{"compound": "α-AlF3(01-12) at its sixfold site", "system": "reaction Al* + 3 F* + HNMe2(g) → Al vacancy + AlF2(NMe2)(g) + HF(g) at a top Al atom (originally bonded to 6 F), 1.92 nm² cell", "method": "ωB97M-V//r2SCAN+rVV10", "remark": "r2SCAN+rVV10 missed its lab check on which materials etch", "overall reaction energy per atom removed [eV]": 6.39}
{"compound": "bare (010) surface of β-Ga2O3", "system": "reaction Ga* + 3 CH3SH(g) → Ga vacancy holding 3 H + Ga(SCH3)3(g) at a top Ga atom (originally bonded to 3 O), 1.37 nm^2 surface supercell", "method": "r2SCAN+rVV10", "remark": "this method missed its lab check on which materials etch; the surface is metastable, as it has a lower form", "overall reaction energy per atom removed [eV]": -3.24}
{"compound": "La2O3 bulk", "space_group": "P-3m1", "system": "etch reaction 1/2 La2O3(s) + 3 Hacnac(g) → La(acnac)3(g) + 1.5 H2O(g) (acnac = 4-iminopent-2-en-2-olate)", "method": "RPBE//r2SCAN+rVV10", "remark": "only r2SCAN+rVV10 has a lab check's verdict", "overall reaction energy per atom removed [eV]": 0.28}
{"compound": "ZnF2 bulk", "space_group": "P42/mnm", "system": "etch reaction ZnF2(s) + 2 PMe3(g) → ZnF2(PMe3)2(g)", "method": "HSE06-D3(BJ)//r2SCAN+rVV10", "remark": "only r2SCAN+rVV10 has a lab check's verdict", "overall reaction energy per atom removed [eV]": 0.62}
{"compound": "ScF3 bulk", "space_group": "Pm-3m", "system": "etch reaction ScF3(s) + 3 CF3COOH(g) → Sc(CF3COO)3(g) + 3 HF(g)", "method": "r2SCAN+rVV10", "overall reaction energy per atom removed [eV]": 3.37}
{"compound": "β-phase ZrF4(100)", "system": "reaction Zr* + 4 F* + 4 H2O(g) → Zr vacancy + Zr(OH)4(g) + 4 HF(g) at a top Zr atom (originally bonded to 6 F), 1.54 nm^2 surface supercell", "method": "r2SCAN+rVV10", "remark": "this method missed its lab check on which materials etch", "overall reaction energy per atom removed [eV]": 5.84}
{"compound": "amorphous ZrF4", "system": "reaction Zr* + 4 F* + TMEDA(g) → Zr vacancy + ZrF4(TMEDA)(g) (TMEDA = tetramethylethylenediamine) at a top Zr atom (originally bonded to 6 F), 1.39 nm² cell", "method": "r2SCAN+rVV10", "remark": "not checked against measurements; one site of one small amorphous model", "overall reaction energy per atom removed [eV]": 0.93}
{"compound": "fluorinated α-Al2O3(0001), with 10.2 F per nm²", "system": "reaction Al* + 3 F* + 2 CH3SH(g) → Al vacancy + AlF(SCH3)2(g) + 2 HF(g) at a top Al atom (originally bonded to 3 F and 3 O), in a rebuilt form of the surface, 1.37 nm² cell", "method": "ωB97M-V//r2SCAN+rVV10", "remark": "r2SCAN+rVV10 missed its lab check on which materials etch; the surface has many rebuilt forms, and lower ones may exist", "overall reaction energy per atom removed [eV]": 6.17}
{"compound": "Ni(111) with an adatom", "system": "reaction Ni* + 2 HCl(g) + 2 NH3(g) → NiCl2(NH3)2(g) + H2(g) at the added Ni atom (originally bonded to 3 Ni), 1.30 nm² cell", "method": "rev-vdW-DF2//r2SCAN+rVV10", "remark": "not checked against measurements; another spin state is close in energy", "overall reaction energy per atom removed [eV]": -2.32}
{"compound": "LiF surface with (100) orientation", "system": "reaction Li* + F* + 2 CH3CN(g) → Li vacancy + LiF(CH3CN)2(g) at a top Li atom (originally bonded to 5 F), 1.18 nm^2 surface supercell", "method": "rev-vdW-DF2//r2SCAN+rVV10", "remark": "not checked against measurements", "overall reaction energy per atom removed [eV]": 2.37}
{"compound": "NiF2 surface with (110) orientation", "system": "reaction Ni* + 2 F* + 2 SiH4(g) → Ni vacancy + NiH2(g) + 2 SiH3F(g) at a top Ni atom (originally bonded to 5 F), 1.20 nm^2 surface supercell", "method": "ωB97M-V//r2SCAN+rVV10", "remark": "r2SCAN+rVV10 missed its lab check on which materials etch; another spin state is close in energy", "overall reaction energy per atom removed [eV]": 5.15}
{"compound": "PbF2 bulk", "space_group": "Fm-3m", "system": "etch reaction PbF2(s) + 2 C2H6(g) → Pb(C2H5)2(g) + 2 HF(g)", "method": "RPBE//r2SCAN+rVV10", "remark": "only r2SCAN+rVV10 has a lab check's verdict", "overall reaction energy per atom removed [eV]": 4.70}